First-principles data

Task: estimate the PBEsol on rescaled r2SCAN geometries result for brittle cleavage along a (111) sheet of As solutes occupying Si lattice sites in cubic elemental silicon (Si) in Fd-3m, cubic (As areal density 7.8 nm⁻², i.e. 1 per 2D primitive cell, uncharged cell, interlayer spacing 2.36 Å at the cut) (remark: not checked against measurements; the guests' form in the crystal is probably only metastable).
Answer: change in relaxed work of separation per As atom (bulk-to-surface segregation energy, negative if embrittling) -1.87 eV, relative shift of the relaxed separation work from the pure-crystal value -71.9 % and ideal work of separation to form two relaxed surfaces 0.916 J/m2